| Compound | Symmetry | System | Functional | Remark | ΔE$_{sub}$ [eV] |
|---|---|---|---|---|---|
| orthorhombic Pt$_{3}$Si | - | point defect Ga$_{\mathrm{Si}}$, sublattice concentration 1/8 | PET-OMAD-S (machine-learned potential) | - | 0.40 |
| beta-WSi$_{2}$ | - | point defect Ge$_{\mathrm{Si}}$, sublattice concentration 1/18 | r²SCAN | - | 0.85 |
| EuAu$_{5}$ | P6/mmm, No. 191 | point defect Sr$_{\mathrm{Eu}}$, sublattice concentration 1/6 | r²SCAN | doubtful: it includes the strain energy of another functional's geometry | 0.00 |
| ordered PdNiGe$_{1.25}$Si$_{0.75}$ | Pm, No. 6 | point defect Cu$_{\mathrm{Ni}}$ (next to 5 Ge, 3 Ni, 1 Pd and 1 Si), sublattice concentration 1/8 | GGA-PBEsol | - | 1.03 |
| MnPd$_{11}$ | Immm, No. 71 | point defect Ag$_{\mathrm{Pd}}$ (site 2 of 5), sublattice concentration 1/33 | SevenNet-0 (machine-learned potential) | not the ground state | 0.18 |
| Sc$_{5}$Si$_{2}$Te | Fmmm, No. 69 | point defect P$_{\mathrm{Te}}$, sublattice concentration 1/4 | PET-OMAD-S (machine-learned potential) | - | -0.22 |
| KYSiS$_{4}$ | P2$_{1}$, No. 4 | point defect Ba$_{\mathrm{Y}}$, sublattice concentration 1/4 | r²SCAN | - | 2.33 |
| LaPdIn$_{4}$ | P2$_{1}$/m, No. 11 | point defect Cd$_{\mathrm{In}}$ (6-fold site), sublattice concentration 1/16 | MACE-MPA-0 (machine-learned potential) | - | 0.13 |
| spinel ZnGa$_{2}$O$_{4}$ | Fd$\bar{3}$m, No. 227 | point defect Hf$_{\mathrm{Ga}}$, sublattice concentration 1/8 | LDA | doubtful: it includes the strain energy of another functional's geometry | -1.98 |
| ordered In$_{0.2}$Ga$_{0.2}$Al$_{0.6}$N | Cm, No. 8 | point defect Si$_{\mathrm{Al}}$ (site 2 of 3), sublattice concentration 1/9 | vdW-DF2 | doubtful: it includes the strain energy of another functional's geometry | 2.61 |
| In$_{5}$GaSb$_{6}$ | P1, No. 1 | point defect Pb$_{\mathrm{In}}$ (site 2 of 3), sublattice concentration 1/15 | MS0 | doubtful: it includes the strain energy of another functional's geometry | 0.81 |
| Sr$_{2}$Au$_{3}$Ga$_{4}$Bi | C222, No. 21 | point defect Pd$_{\mathrm{Au}}$ (5-fold site), sublattice concentration 1/9 | GGA-PBEsol | - | -0.24 |